Simulation summary

Within DFT-PBEsol, RhAuO2 (P6_3/mmc, #194) is found to have a bulk modulus B_0 of 187 GPa.
Zn2TlRbP2 (P-3m1, #164) was studied in DFT-PBEsol, where its bulk modulus B_0 equals 44 GPa.
GaZn4Pt2Si (P-6m2, #187) was studied in PET-OMAD-S (machine-learned potential), where its bulk modulus B_0 equals 132 GPa.
GaPt4Mg3 (P4/mmm, #123) was studied in DFT-PBEsol, where its bulk modulus B_0 equals 147 GPa.